According to DFT-LDA, ZrVN2 in P4/mmm (remark: doubtful: it includes the strain energy of another functional's geometry) has an excess enthalpy over a mechanical mixture of Fm-3m ZrN and Fm-3m VN of 193.8 meV atom⁻¹.